Computed values

compound & space group & system & functional & remark & isotropic hyperfine parameter a(⁶⁹Ga) [MHz] & ⁶⁹Ga anisotropic hyperfine parameter b (A∥ = a + 2b) [MHz] \\
\hline
wurtzite GaN & P6$_3$mc & Ge–vacancy complex (GeGa–VGa), charge +1, spin 3/2, about C1 symmetry, nucleus: Ga with 4 N at 1.93 to 1.94 Å, 3.89 Å from the atom with the most spin, mean of 3 alike & HSE06 hybrid DFT & the ground state is unsure; the isotropic part lacks core polarization & -34.1 & -0.35 \\
beta-Ga$_2$O$_3$ & C2/m & vacancy–H complex (Vac$_{\mathrm{Ga}}$–H$_{\mathrm{i}}$), charge -1, spin 1/2, on the Ga site with 4 O at a mean 1.84 Å, about Cs symmetry, nucleus: Ga with 6 O at 1.95 to 2.05 Å, part of the defect, 3.66 Å from the atom with the most spin & DD-PBE0 on HSE06 geometries & the isotropic part lacks core polarization & -1.60 & 0.39 \\
monoclinic ZnGaInO$_4$ & P2/m & Li–Si complex (LiZn–SiGa), Ga and Zn ordered in rows, charge +1, spin 1/2, about C1 symmetry, nucleus: Ga with 5 O at 1.87 to 2.08 Å, 1.92 Å from the atom with the most spin & r2SCAN on HSE06 geometries & the isotropic part lacks core polarization; in a test radical the isotropic part was over 25% off the all-electron value & -79.3 & -1.31 \\